Li2CrO2F (space group P-3m1) by r2SCAN meta-GGA (remark: not the ground state) → lattice parameter a 2.904 angstrom, c 7.047 angstrom
silver gallium telluride (space group I-42d, No. 122) by r2SCAN meta-GGA → lattice parameter a 6.363 angstrom, c 12.13 angstrom [experimental value: a = 6.301, c = 11.96 Å (chalcopyrite, 298 K)]
L21 TiCu₂Al, tungsten-on-copper substitution (W_Cu), 1 out of 16 by r2SCAN meta-GGA → lattice parameter a 6.009 angstrom, mean dopant–neighbour distance over the 8 closest atoms 2.636 angstrom, per-atom volume change ΔV/V0 1.458 %
KH₄F₅ (space group C2/c, No. 15) by r2SCAN meta-GGA → lattice parameter a 8.809 angstrom, lattice parameter b 12.80 angstrom, c 6.229 angstrom
C54 titanium disilicide (space group Fddd, No. 70), lead-on-silicon substitution (Pb_Si), 1 out of 24 by r2SCAN meta-GGA → lattice parameter a 4.827 angstrom, lattice parameter b 8.312 angstrom, c 8.591 angstrom, mean dopant–neighbour distance over the 10 closest atoms 2.795 angstrom, per-atom volume change ΔV/V0 2.923 %
Sr₂ScSbO₆, (010)-cut slab, ~11 Å thick by GGA-PBEsol → lattice parameter a 5.678 angstrom, lattice parameter b 9.816 angstrom, mean NN distance 2.060 angstrom, height difference Δz between the highest and lowest atoms 10.55 angstrom
Ag2CuPSe4 (space group C2) by r2SCAN meta-GGA → lattice parameter a 8.392 angstrom, lattice parameter b 10.58 angstrom, c 5.934 angstrom, D_calc 5.580 g cm⁻³, mean NN distance 2.371 angstrom, mean bond length at the P site for 4-fold coordination 2.250 angstrom
Hg₅S₂Te₃ (space group F222, No. 22), bismuth-on-tellurium substitution (Bi_Te) (site 1 of 2), 1 out of 9 by r2SCAN meta-GGA → lattice parameter a 6.302 angstrom, lattice parameter b 6.287 angstrom, c 31.94 angstrom, mean dopant–neighbour distance over the 4 closest atoms 2.817 angstrom, per-atom volume change ΔV/V0 0.395 %
V₇Ru (space group I4/mmm, No. 139) by r2SCAN meta-GGA → lattice parameter a 4.207 angstrom, c 11.90 angstrom, D_calc 7.216 g cm⁻³, mean NN distance 2.551 angstrom, minimum interatomic distance 2.542 angstrom
Zr3Co2Au (space group P4/mmm) by GGA-PBEsol → lattice parameter a 3.112 angstrom, c 10.32 angstrom
Cu₃TeS₃F (space group R3m, No. 160), aluminum-on-tellurium substitution (Al_Te), 1 out of 4 by r2SCAN meta-GGA → lattice parameter a 7.232 angstrom, c 9.810 angstrom, mean dopant–neighbour distance over the 3 closest atoms 2.055 angstrom, per-atom volume change ΔV/V0 0.177 %
B3Si (space group Imma), N substituting for B (site 4 of 4), 1 in 24 by r2SCAN meta-GGA → lattice parameter a 8.242 angstrom, lattice parameter b 12.76 angstrom, c 6.129 angstrom, mean dopant–neighbour distance over the 6 closest atoms 1.864 angstrom, per-atom volume change ΔV/V0 -1.071 %